Calculated properties

Q: What does r²SCAN give for Pt interstitial in a-Ru46W28N26 (initially placed in the largest voids and relaxed, averaged over sites) (remark: a learned potential made the glass)?
A: The Bader charge of Pt at the saddle point of the lowest-barrier hop is -0.43 e, the atomic volume of Pt from Bader analysis, saddle point of the easiest hop is 18.8 Å^3, the magnetic moment of Pt at the easiest hop's saddle is 0 Bohr magnetons and the closest-atom distance from Pt at the transition state of the lowest-barrier diffusion hop is 2.32 Å.

Task: estimate the r²SCAN result for Pt at an interstitial site in C-type Y2O3 (ground-state configuration along the migration path) (remark: a rival form or path lies close; not checked against measurements).
Answer: relaxation volume ΔV_rel of the +2 charge state, Fermi energy at the valence band edge 13.8 Å^3 and V_rel (q = +2, E_F = CBM) 22.5 Å^3